DFT results

Q: What does RPBE give for Ga4Al4N3As5 in #6?
A: The DOS within ~0.4 eV of EF is 0.077 states/eV per atom.

Task: estimate the PBEsol result for PtNiAl3 in P3m1 (-1.5% biaxial strain in the (11-20) plane).
Answer: lattice parameter a 4.074 Å, lattice constant c 4.964 Å, crystal density 7.688 g/cm3, mean nearest-neighbour distance 2.435 Å, smallest first-neighbour distance of platinum 2.463 Å and maximum first-shell bond length around platinum 2.828 Å